With GGA-PBEsol, we obtain for a Cs1 S1 Se2 V1(010) slab (P1̄) (6.6 Å film) a maximum local spin moment of 0.000 Bohr magnetons.
Calculations on FeCl₄ (iron tetrachloride) (Cmmm) with SCAN+rVV10 yield a maximum local spin moment of 3.312 Bohr magnetons.
With HISS, we obtain for Ca1 Fe4 O12 Sr3 (Amm2) a maximum local spin moment of 3.743 Bohr magnetons.
With r2SCAN+rVV10, we obtain for a sheet of CoCrS2Br2 (P21/m) (1 layer) a maximum local spin moment of 3.021 Bohr magnetons.
Calculations on a freestanding sheet of NiPSe₃ (nickel phosphorus triselenide) (C2/m) (1 layer) with r2SCAN meta-GGA (remark: not the ground state) yield a maximum local spin moment of 1.367 Bohr magnetons.
Calculations on FeSbO4 (Cmmm) with HSE06 hybrid DFT yield a maximum local spin moment of 4.214 Bohr magnetons.
With r2SCAN+D3(BJ)-ATM, we obtain for Mg3IrO6 (R-3) (remark: not the ground state) a maximum local spin moment of 1.406 Bohr magnetons.
With vdW-DF2, we obtain for Co2 Ru1 Sc3 Sn3 (P6̄2m) (remark: doubtful) a maximum local spin moment of 0.322 Bohr magnetons.
With r2SCAN meta-GGA, we obtain for a W_As center in As2 Ba1 Mg2 O8 (R3̄) (1 in 8) (remark: doubtful: differences from other cells or methods may come from unequal k-meshes, smearings or other settings) a maximum local spin moment of 0.413 Bohr magnetons.
Calculations on serrabrancaite (H₂MnPO₅) with OFR2 (remark: not the ground state) yield a maximum local spin moment of 3.641 Bohr magnetons.
Calculations on the (110) surface of Hf3Cr2N5 (I4/mmm) (8.8 Å film) with HSE06 hybrid DFT yield a maximum local spin moment of 3.279 Bohr magnetons.
With HSE06 hybrid DFT, we obtain for a Co_Al center in D0c Pt₃Al (1 in 8) a maximum local spin moment of 2.711 Bohr magnetons.
With N12, we obtain for O5 Rb4 Rh1 (I4) a maximum local spin moment of 1.251 Bohr magnetons.
Calculations on a Br5 Cs2 Ni1(100) slab (I4mm) (11.3 Å film) with HISS yield a maximum local spin moment of 1.308 Bohr magnetons.
With HISS, we obtain for the (10-10) surface of CuAuO2 (P63/mmc) (12.9 Å film) a maximum local spin moment of 1.066 Bohr magnetons.
Calculations on CmCd₃O₄ (Pm3̄m) with LDA+U+SOC yield a maximum local spin moment of 6.383 Bohr magnetons and a largest magnitude of the atomic orbital moment μ_L of 0.117 Bohr magnetons.